DFT results

compound, system, method, remark, ionisation potential at the positive polar surface [eV], ionization energy of the negative polar surface [eV], P+ surface electron affinity [eV], electron affinity (negative polarization face) [eV], theoretical E_g (counting any surface states) [eV]
polar o-phase (Pca21) ZrO2 (011) film with 4 layers of metal ions and vacuum on both sides, "polar axis ∥ c, adsorbate-free, P+ and P− faces refer to the as-cut slab", r2SCAN+rVV10, "not checked against measurements; the film left that phase as it relaxed, and what it became depends on the search; the k-mesh can miss a band edge", 6.32, 6.31, 2.22, 2.21, 4.10
polar o-phase (Pca21) HfO2 (101) film with 8 layers of metal ions and vacuum on both sides, "polarization along c, 1 F⁻ adsorbed on the positive surface and 1 H⁺ on the negative surface per 36 Å² cell", HSE06 on r2SCAN+rVV10 geometries, not checked against measurements; sensitive to the arrangement of H; the k-mesh can miss a band edge, 7.66, 6.66, 2.43, 1.43, 5.23
polar o-phase (Pca21) Hf0.5Zr0.5O2 (100) film with 8 layers of metal ions and vacuum on both sides, "polar c axis, layer-by-layer Hf/Zr ordering, no adsorbates", r2SCAN+rVV10, not checked against measurements; the k-mesh can miss a band edge, 7.29, 7.59, 3.50, 3.80, 3.79